compound & space group & system & theory & remark & surface energy [J/m²] & experimental value \\
\hline
Re2SiGe & P21 & (100) surface, 9.6 Å film & DFT-PBE & doubtful: it includes the strain energy of another functional's geometry & 1.80 & - \\
NiAs-type NiBi & P63/mmc & (11-20) surface, 10.3 Å film & DFT (LDA) & doubtful: it includes the strain energy of another functional's geometry & 1.02 & - \\
Ge2Sc2SeTe4 & Cm & (010) surface, 5.8 Å film & DFT-PBEsol & - & 0.21 & - \\
ordered ZnS$_{0.5}$Se$_{0.5}$ & No. 26 & (010) surface plane, 13.7 Å thick film & PET-MAD-S 1.6 (machine-learned potential) & - & 0.42 & - \\
rutile TiO$_{2}$ & No. 136 & (110) surface plane, 9.9 Å thick film & RPBE & - & 0.60 & TiO2 (rutile, P42/mnm): mean surface energy = 2.2 J/m² (calorimetry) \\
HfTiSi4 & F222 & (110) surface, 8.4 Å film & DFT-PBE & doubtful: it includes the strain energy of another functional's geometry & 2.11 & - \\
FeAs$_{2}$ & No. 58 & (010) surface plane, 9.0 Å thick film & DFT-PBE & doubtful & 1.28 & - \\
MgO & No. 225 & (110) surface plane, 7.5 Å thick film & r2SCAN+D4 & - & 2.64 & MgO (Fm-3m): mean surface energy = 1.04 J/m² (powder, smoke particles, heat of solution) \\